Calculated properties

compound & symmetry & theory & energy of mixing from AgInTe2 and AgInSe2 in the I-42d structure [meV/atom] \\
\hline
AgInTeSe & I2_12_12_1 & HISS+SOC & 13.04 \\